Computed values

Compound; Theory; Mo-C distance in the transition state (breaking bond) [Å]; Magnitude of the transition state's imaginary frequency (rigid slab) [cm-1]; Net Bader charge on the adsorbate in the transition state [e]; Zero-point correction to the forward barrier [eV]
the reaction MoCp(CO)3* → MoCp(CO)2* + CO* on Mo(110); rev-vdW-DF2; 2.69; 84; -2.61; -0.03